crystal  symmetry  system  method  remark  result
RuTi  Pm-3m  dissolved Li, rich limits set by the pure elements or spontaneous vacancies, ignoring other compounds  RPBE on r²SCAN geometries  the same calculation in r2SCAN missed its lab check; this route is in doubt  equilibrium activation energy of diffusion by Ru vacancies, from its most stable site (Ru-rich) 8.20 eV; equilibrium activation energy of diffusion by Ru vacancies, from its most stable site (Ti-rich) 4.87 eV
the reaction Al(CH3CH(CH2)CH3)2* + RuCl4* → Al(CH3CH(CH2)CH3)2Cl* + RuCl3* on Al/Ru-terminated RuAl(110)  -  -  optB88-vdW//rev-vdW-DF2  the same calculation in rev-vdW-DF2 missed its lab check  activation barrier from the separately adsorbed reactants 0.82 eV